Calculations on Cr substituting for Co in C15 NbCo2 (Fd-3m) (1 in 16) with DFT (r2SCAN) yield a density of electronic states g(E) within roughly 0.4 eV on either side of the Fermi level of 1.366 states/eV per atom. With SCAN, we obtain for a neutral Pd vacancy in CePdSb2 (P4/nmm) (32-atom cell) a density of electronic states g(E) within roughly 0.4 eV on either side of the Fermi level of 1.649 states/eV per atom.